First-principles data

- Hg2Mg3S5 (space group I-4m2): r²SCAN me* 0.23 m₀
- zirconium oxide (space group Pnma): GGA-PBEsol lattice parameter along the a axis 6.491 angstrom, b 4.006 angstrom, c lattice constant 9.678 angstrom, ρ_calc 3.252 g/cc, mean nearest-neighbour distance 1.992 angstrom, shortest O–neighbor distance in the first coordination shell 1.949 angstrom; vs expt.: ZrO2 (monoclinic, P21/c): density 5.65 g/cm³
- Ta2YLaO8 (space group P2), sheared by +3.6% between the [010] and [001] axes: r²SCAN calculated energy band gap 4.5 eV
- C20H14S2 (space group P21/c), at 2 GPa: r2SCAN+D3(BJ) reciprocal of the direction-averaged inverse hole effective mass 1.595 m₀
- Zn2CdO3 (space group P3m1), in the unit cell of MgZn2O3: GGA-PBEsol calculated energy band gap 0.0 eV
- Al2Cu3Ti3Ni2 (space group Pm): r²SCAN total magnetic moment per atom 0.2 μ_B/atom
- Sc4La2Sb2S (space group Cm), in the unit cell of La2Sc4As2S: DFT-LDA average DOS within approximately ±0.2 eV of the Fermi level 0.944 states/eV per atom
- TiZrSi (space group P-62m): HSE average DOS within approximately ±0.2 eV of the Fermi level 0.403 states/eV per atom, Hill shear modulus 97.30 GPa, VRH Young's modulus 239.9 GPa, stiffness matrix element C11 285.3 GPa, stiffness matrix element C12 71.39 GPa, stiffness matrix element C13 109.2 GPa
- Ag4Ni (space group Immm): EAM (force field) (remark: without LO-TO splitting) ω_max(Γ) 188 cm-1
- CuAuK2Se2 (space group C2/m): DFT-LDA reciprocal of the direction-averaged inverse hole effective mass 0.346 m₀
- InHg2Y2 (space group P4/mbm), (100) biaxial strain, ε = -1.5%: r²SCAN mean atomic volume 25 Å³/atom
- Fe3TiHfSb2 (space group P1): GGA-PBEsol (remark: doubtful) me* 3.47 m₀